crystal & symmetry & case & theory & result \\
\hline
Hf8Al2C3N3 & P-3m1 & As substituting for N (site 2 of 2), 1 in 9 & r²SCAN & average DOS within approximately ±0.4 eV of the Fermi level 0.262 states/eV per atom \\
CuNi$_2$In & Cmcm, no. 63 & - & GGA-PBEsol & average DOS within approximately ±0.4 eV of the Fermi level 0.567 states/eV per atom; enthalpy of mixing ΔH$_{mix}$ from the P63/mmc end members Cu$_3$In and Ni$_3$In -24.98 meV/atom \\
Au$_3$CuIn$_2$ & P4mm, no. 99 & Ga at the In position (GaIn) (next to 6 Au and 4 Cu), site fraction 1/8 & GGA-PBEsol & average DOS within approximately ±0.4 eV of the Fermi level 0.332 states/eV per atom \\
La$_5$NiTe$_2$ & Pbam, no. 55 & - & GGA-PBEsol & average DOS within approximately ±0.4 eV of the Fermi level 1.189 states/eV per atom \\
Y$_{10}$Sn$_3$As$_3$ & P-62m, no. 189 & neutral antisite As on the Sn sublattice (AsSn), cell size N$_{atoms}$ = 32 & r2SCAN+D3(BJ) & average DOS within approximately ±0.4 eV of the Fermi level 0.664 states/eV per atom \\
La$_4$CuO$_7$ & C2/m, no. 12 & - & r2SCAN+SOC & average DOS within approximately ±0.4 eV of the Fermi level 0.062 states/eV per atom \\
La$_{12}$In$_3$Al & P4/mmm, no. 123 & - & BEEF-vdW & average DOS within approximately ±0.4 eV of the Fermi level 1.343 states/eV per atom \\
Pt$_3$NiAl$_2$ & C2/m, no. 12 & Ag at the Pt position (AgPt) (next to 6 Al, 2 Ni and 4 Pt), site fraction 1/18 & HSE & average DOS within approximately ±0.4 eV of the Fermi level 0.247 states/eV per atom \\
Hf$_3$Zr$_3$IrSb$_2$ & P31m, no. 157 & neutral antisite Zr on the Hf sublattice (ZrHf), cell size N$_{atoms}$ = 27 & HSE & average DOS within approximately ±0.4 eV of the Fermi level 0.515 states/eV per atom \\
Cu$_3$NiTe$_4$ & P-43m, no. 215 & Se at the Te position (SeTe), site fraction 1/16 & GGA-PBEsol & average DOS within approximately ±0.4 eV of the Fermi level 0.686 states/eV per atom \\
CaScCu$_2$Ge$_2$ & P-3m1, no. 164 & Ga at the Ge position (GaGe), 25% Ga doping & DFT-LDA & average DOS within approximately ±0.4 eV of the Fermi level 0.375 states/eV per atom \\
Ta$_2$MoVS$_8$ & Pmm2, no. 25 & neutral H interstitial defect (H$_{\mathrm{i}}$), cell size N$_{atoms}$ = 24 & r²SCAN & average DOS within approximately ±0.4 eV of the Fermi level 0.354 states/eV per atom; spin polarization near E$_F$ -9.41 %; net spin magnetization integrated over the cell 2.891 μ_B; largest atomic spin magnetic moment 0.908 μ_B \\
La$_2$PdCuGe$_2$ & P-6m2, no. 187 & - & HSE12 & average DOS within approximately ±0.4 eV of the Fermi level 0.307 states/eV per atom \\
ScRhPtSn & I-4m2 & Ag substituting for Rh, 1 in 8 & HISS & average DOS within approximately ±0.4 eV of the Fermi level 0.232 states/eV per atom \\
AuAg4In7 & Amm2 & neutral Au-on-In antisite (10-fold site), 24-atom cell & r²SCAN & average DOS within approximately ±0.4 eV of the Fermi level 0.353 states/eV per atom \\
Ti$_5$VGa$_6$ & Immm, no. 71 & - & r2SCAN+SOC & average DOS within approximately ±0.4 eV of the Fermi level 0.605 states/eV per atom \\
Ag$_3$Al$_5$ & P-4m2, no. 115 & - & mBEEF & average DOS within approximately ±0.4 eV of the Fermi level 0.358 states/eV per atom \\
TaMoFe$_4$ & F-43m, no. 216 & - & r²SCAN & average DOS within approximately ±0.4 eV of the Fermi level 0.764 states/eV per atom; spin polarization near E$_F$ 9.96 %; largest atomic spin magnetic moment 2.472 μ_B \\
Nb$_3$S & C2, no. 5 & Se at the S position (SeS), site fraction 1/8 & r²SCAN & average DOS within approximately ±0.4 eV of the Fermi level 0.591 states/eV per atom \\
Nb3Ru5B2 & P4/mbm & P substituting for B, 1 in 8 & r²SCAN & average DOS within approximately ±0.4 eV of the Fermi level 0.410 states/eV per atom \\
Pt$_3$Pd$_3$Ge$_2$Si & P-6, no. 174 & Ga at the Si position (GaSi), 16.7% Ga doping & AM05 & average DOS within approximately ±0.4 eV of the Fermi level 0.235 states/eV per atom \\
La$_2$Zn$_4$GaAl$_3$ & C222, no. 21 & Hf at the La position (HfLa), site fraction 1/6 & r2SCAN+SOC & average DOS within approximately ±0.4 eV of the Fermi level 0.268 states/eV per atom \\
Y$_2$NiSi$_2$ & C2/m, no. 12 & - & OFR2 & average DOS within approximately ±0.4 eV of the Fermi level 0.645 states/eV per atom \\
Nb$_3$W$_5$ & Im-3m, no. 229 & neutral vacant Nb site (VNb), cell size N$_{atoms}$ = 32 & HSE & average DOS within approximately ±0.4 eV of the Fermi level 0.511 states/eV per atom \\